Task: estimate the PBEsol on r²SCAN geometries result for Cd diffusion via vacancies in hexagonal CW [P-6m2] (substitutional on the C site, paired with V_C) (remark: not checked against measurements; the host rearranges differently round the pair and the lone vacancy).
Answer: vacancy–solute binding energy, positive for attraction 0.59 eV

Q: What does RPBE on r²SCAN geometries give for Hf diffusion via vacancies in cubic RuSi [Pm-3m] (substitutional on the Ru site, paired with V_Ru) (remark: not checked against measurements; may not be converged with the cell's size)?
A: The vacancy–solute binding energy, positive for attraction is 0.30 eV.

Q: What does optB86b-vdW on r²SCAN geometries give for Nb diffusion via vacancies in cubic HfN [Fm-3m] (substitutional on the Hf site, paired with V_Hf) (remark: not checked against measurements)?
A: The vacancy–solute binding energy, positive for attraction is 0.04 eV.

Task: estimate the optB86b-vdW on r²SCAN geometries result for Ni diffusion via vacancies in hexagonal AlCTi2 [P63/mmc] (substitutional on the Al site, paired with V_Al) (remark: not checked against measurements).
Answer: vacancy–solute binding energy, positive for attraction 0.18 eV

Q: What does optB86b-vdW on r²SCAN geometries give for Be migration by the vacancy mechanism in NbAl3 [I4/mmm] (on Al's site, paired with a vacancy of Al) (remark: not checked against measurements)?
A: The vacancy–solute binding energy, positive for attraction is -0.09 eV.

Task: estimate the optB86b-vdW on r²SCAN geometries result for Ca diffusion via vacancies in cubic CoSi2 [Fm-3m] (substitutional on the Si site, paired with V_Si) (remark: not checked against measurements; the host rearranges differently round the pair and the lone vacancy).
Answer: vacancy–solute binding energy, positive for attraction 2.81 eV

Task: estimate the optB86b-vdW on r²SCAN geometries result for Rh diffusion via vacancies in hexagonal AlNTi2 [P63/mmc] (substitutional on the Al site, paired with V_Al) (remark: not checked against measurements).
Answer: vacancy–solute binding energy, positive for attraction -0.04 eV

Q: What does RPBE on r²SCAN geometries give for La diffusion via vacancies in hexagonal Pd2Si [P-62m] (substitutional on the Pd site, paired with V_Pd) (remark: not checked against measurements; the host rearranges differently round the pair and the lone vacancy)?
A: The vacancy–solute binding energy, positive for attraction is 0.57 eV.

Task: estimate the optB86b-vdW on r²SCAN geometries result for Au diffusion via vacancies in trigonal Al3Ni2 [P-3m1] (substitutional on the Ni site, paired with V_Ni) (remark: not checked against measurements).
Answer: vacancy–solute binding energy, positive for attraction 0.14 eV

Q: What does DFT-r2SCAN give for Sc diffusion via vacancies in cubic Al2Pt [Fm-3m] (substitutional on the Al site, paired with V_Al) (remark: not checked against measurements)?
A: The vacancy–solute binding energy, positive for attraction is 0.20 eV.

Task: estimate the optB86b-vdW on r²SCAN geometries result for Bi migration by the vacancy mechanism in RhAl [Pm-3m] (on Al's site, paired with a vacancy of Al) (remark: not checked against measurements).
Answer: vacancy–solute binding energy, positive for attraction 0.78 eV

Q: What does optB86b-vdW on r²SCAN geometries give for Sn diffusion via vacancies in hexagonal Si2Ta [P6222] (substitutional on the Si site, paired with V_Si) (remark: not checked against measurements)?
A: The vacancy–solute binding energy, positive for attraction is 0.42 eV.

Task: estimate the DFT-r2SCAN result for Sc migration by the vacancy mechanism in Ni2Si [Pnma] (on Ni's site, paired with a vacancy of Ni, axes b < a < c) (remark: not checked against measurements).
Answer: vacancy–solute binding energy, positive for attraction 0.42 eV

Task: estimate the DFT-r2SCAN result for vanadium diffusion via vacancies in hexagonal B2Hf [P6/mmm] (substitutional on the Hf site, paired with V_Hf) (remark: not checked against measurements; may not be converged with the cell's size).
Answer: vacancy–solute binding energy, positive for attraction 0.26 eV

Q: What does DFT-r2SCAN give for Ge migration by the vacancy mechanism in Ta2C [P-3m1] (on Ta's site, paired with a vacancy of Ta) (remark: not checked against measurements)?
A: The vacancy–solute binding energy, positive for attraction is 1.66 eV.

Q: What does DFT-r2SCAN give for In diffusion via vacancies in cubic Mo3Si [Pm-3n] (substitutional on the Mo site, paired with V_Mo) (remark: not checked against measurements)?
A: The vacancy–solute binding energy, positive for attraction is 1.63 eV.

Task: estimate the DFT-r2SCAN result for Au diffusion via vacancies in cubic Ni3Si [Pm-3m] (substitutional on the Ni site, paired with V_Ni) (remark: not checked against measurements).
Answer: vacancy–solute binding energy, positive for attraction 0.41 eV

Task: estimate the optB86b-vdW on r²SCAN geometries result for Ni diffusion via vacancies in cubic AlIr [Pm-3m] (substitutional on the Al site, paired with V_Al) (remark: not checked against measurements; may not be converged with the cell's size).
Answer: vacancy–solute binding energy, positive for attraction -0.29 eV

Q: What does optB86b-vdW on r²SCAN geometries give for Y diffusion via vacancies in cubic CZr [Fm-3m] (substitutional on the Zr site, paired with V_Zr) (remark: not checked against measurements)?
A: The vacancy–solute binding energy, positive for attraction is 0.61 eV.

Q: What does RPBE on r²SCAN geometries give for Ag diffusion via vacancies in hexagonal NV [P-6m2] (substitutional on the N site, paired with V_N) (remark: not checked against measurements; the host rearranges differently round the pair and the lone vacancy)?
A: The vacancy–solute binding energy, positive for attraction is 0.91 eV.

Task: estimate the DFT-r2SCAN result for Ge diffusion via vacancies in cubic CHf [Fm-3m] (substitutional on the Hf site, paired with V_Hf) (remark: not checked against measurements).
Answer: vacancy–solute binding energy, positive for attraction 2.06 eV

Q: What does DFT-r2SCAN give for Ga diffusion via vacancies in tetragonal Si2W [I4/mmm] (substitutional on the Si site, paired with V_Si) (remark: not checked against measurements; may not be converged with the cell's size)?
A: The vacancy–solute binding energy, positive for attraction is -0.19 eV.

Task: estimate the PBEsol on r²SCAN geometries result for Mo diffusion via vacancies in orthorhombic IrSi [Pnma] (substitutional on the Ir site, paired with an Ir vacancy, b < a < c setting) (remark: not checked against measurements).
Answer: vacancy–solute binding energy, positive for attraction 0.16 eV

Task: estimate the DFT-r2SCAN result for Ga migration by the vacancy mechanism in IrO2 [P42/mnm] (on Ir's site, paired with a vacancy of Ir) (remark: not checked against measurements).
Answer: vacancy–solute binding energy, positive for attraction 0.00 eV